Computed values

| formula | symmetry | case | theory | remark | top zone-centre optical mode [cm⁻¹] |
|---|---|---|---|---|---|
| VPt5 | Cmmm, No. 65 | in the unit cell of TiPt5 | SevenNet-0 (machine-learned potential) | without LO-TO splitting | 157 |
| CeCuOS | P4/nmm | - | MACE-MPA-0 (machine-learned potential) | without LO-TO splitting | 381 |
| PtS | P42/mmc | -4.5% biaxial strain in the (100) plane, other dimensions held | PET-MAD-S 1.6 (machine-learned potential) | without LO-TO splitting | 563 |
| Ba2CuO2F2 | I4/mmm, No. 139 | sheared by +5.4% between the [110] and [001] axes | SevenNet-l3i5 (machine-learned potential) | doubtful: the differences between the cells may be largely numerical noise or rounding; without LO-TO splitting | 468 |